First-principles data

With r2SCAN+U, we obtain for SrCo(SeO4)2 (space group R-3) a mean spins with what they induce (Co) of 3 μB.
Calculations on La9Sb16Br3 (space group P63/m) with r2SCAN+rVV10 shifted to the HSE06 gap yield a refractive index at long wavelengths of 6.02, an electronic permittivity of 36.2, a refractive index at 589 nm of 2.66, a birefringence at long wavelengths of 2.519, a birefringence at 589 nm of 0.019 and an onset of direct absorption at 1 per μm of 0.43 eV.